Calculated properties

β-Si3N4(0001) with 6.0 NH2/nm² and 6.0 NH/nm², band of the C-H stretch of CH3 bonded to N (the highest in wavenumber of 3 such; one mode per cell) at the reacting site after the step N-H* + HfCp(NMe2)3 → N-Hf(C5H5)(NMe2)2* + HNMe2, 1.5 nm² surface cell; DFT (PBEsol) (remark: not checked against measurements; the product may have lower forms); infrared intensity (per cell, field normal to the surface) 1.3 km/mol
Si(100)-(2×1):H with one H bonded to each Si of every dimer, band of the umbrella of CH3 bonded to C (3 modes per cell) at the reacting site after the step Si-H* + Hf(NEtMe)4 → Si-Hf(NEtMe)3* + HNEtMe, 1.2 nm² surface cell; r2SCAN+rVV10 (remark: not checked against measurements; this method's intensities are noisy on Si and Ge, and weak ones by twofold or more; the product may have lower forms); infrared intensity (per cell, field normal to the surface) 9.4 km/mol
amorphous SiO2 with 4.1 OH/nm², band of the Si-O stretch of OH bonded to Si (mixed with the motion of the slab's own bonds; the higher in wavenumber of 2 such; one mode per cell) at the reacting site before the step O-H* + SiHCl3 → O-SiHCl2* + HCl, 1.5 nm² surface cell; DFT (PBEsol) (remark: not checked against measurements; one small patch, and a learned potential made the glass; rough, from few k-points); infrared intensity (per cell, summed over both in-plane directions) 29 km/mol
Ge(100)-(2×1):H with one H bonded to each Ge of every dimer, band of the symmetric Mo-O stretch of O bonded to Mo (one mode per cell) at the reacting site after the step Ge-H* + MoO2Cl2 → Ge-MoO2Cl* + HCl, 1.3 nm² surface cell; DFT (PBEsol) (remark: not checked against measurements; the product may have lower forms; rough, from few k-points); infrared intensity (per cell, summed over both in-plane directions) 95 km/mol
AlN(10-10) fully covered with Al–NH2 and N–H groups (one adsorbate per top-layer Al or N), band of the antisymmetric N-H stretch of weakly hydrogen-bonded NH2 bonded to Al (6 modes per cell) at the reacting site before the step N-H* + MoO2Cl2 → N-MoO2Cl* + HCl, 0.9 nm² surface cell; DFT (PBEsol) (remark: not checked against measurements); infrared intensity (per cell, field normal to the surface) 4.6 km/mol
hydroxylated (0001)-oriented wurtzite ZnO surface with 5.6 × 10¹⁴ bridging OH/cm², band of the antisymmetric C-H stretch of CH3 bonded to Si (6 modes per cell) at the reacting site after the step O-H* + SiMe3(NMe2) → O-SiMe3* + HNMe2, 1.1 nm² surface cell; r2SCAN+rVV10 (remark: not checked against measurements; the slab has an unscreened polarization field; the product may have lower forms); infrared intensity (per cell, field normal to the surface) 38 km/mol
hydroxylated alpha-Al2O3 (0001) carrying 15.3 × 10¹⁴ bridging OH/cm², band of the antisymmetric N-C stretch of CH3 bonded to N (mixed with the bend of OH bonded to two Al; rock of CH3 bonded to N; one mode per cell) at the reacting site after the step O-H* + SiMe2(NMe2)2 → O-SiMe2(NMe2)* + HNMe2, 1.4 nm² surface cell; rev-vdW-DF2 (remark: not checked against measurements; the product may have lower forms); infrared intensity (per cell, field normal to the surface) 0.2 km/mol
hydroxylated monoclinic HfO2(-111), with 2.3 terminal OH and 2.3 bridging OH per nm², band of the bend of OH bonded to two Hf (the 4th highest in wavenumber of 4 such; one mode per cell) at the reacting site after the step O-H* + WF6 → O-WF5* + HF, 1.3 nm² cell; DFT (PBEsol) (remark: not checked against measurements; the product may have lower forms; rough, from few k-points); infrared intensity (per cell, summed over both in-plane directions) 140 km/mol